Simulation summary

Ca2ScAg3 (space group P4/mmm) / DFT (PBEsol) / E_form: -0.29 eV atom⁻¹
Rb2NbF2Br4 (space group C2/m) / r2SCAN meta-GGA / E_form: -2.19 eV atom⁻¹